Simulation summary

HCl on the α-cristobalite SiO<sub>2</sub>(101) facet with 4.9 Si–CH<sub>3</sub> moieties per nm², coverage 0.61 per nm², intact; ωB97M-V//r²SCAN+rVV10 (remark: not checked against measurements); adsorption energy, negative when adsorption is favourable: -0.30 eV
SiMe2Cl2 adsorbed on Si(100)-(2×1), with one Cl on each dimer atom, coverage 0.85 per nm², intact; r²SCAN+rVV10 (remark: not checked against measurements); adsorption energy, negative when adsorption is favourable: -0.30 eV